First-principles data

Q: What does HSE06@PBE give for the (010) surface plane of Al4GaP4As (Cm) (7.9 Å film)?
A: The electron affinity is 3.97 eV.

Task: estimate the HSE06@PBE result for the (001) surface plane of YNbO4 (yttrium niobate) (P2/c) (5.3 Å film).
Answer: electron affinity 2.46 eV